First-principles data

HF₂⁻-mediated Si–N bond breaking in the SiF₃-N(SiH₃)₂ cluster model of silicon nitride in water, microsolvated by 4 extra waters, 1 mol/L etchant, associative route
functional: ωB97M-V/C-PCM//B3LYP-D4
remark: this method missed its lab check
relative Gibbs energy of intermediate 3 (adduct, 25 °C, separated reactants = 0): -62.6 kJ mol⁻¹
Gibbs free energy change at 25 °C on going from the separated reactants to transition state 4 (breaking of the Si-N bond): -53.1 kJ mol⁻¹
free energy of the product complex with respect to the isolated reactants at 25 °C: -77.6 kJ mol⁻¹

CH₃CH(CH₂)CH₃_ads → CH₃C(CH₂)CH₃_ads + H_ads on aluminum-terminated NiAl(100)
functional: harmonic transition-state theory on rev-vdW-DF2
remark: this method missed its lab check on barriers; the barrier may be too low, as DFT didn't follow the whole path
200 °C forward rate constant, log10(k/s⁻¹): 6.1
300 °C forward rate constant, log10(k/s⁻¹): 7.4
400 °C forward rate constant, log10(k/s⁻¹): 8.2
log10 of the reverse rate constant in s⁻¹ at 300 °C, per site at unit coverages: 4.0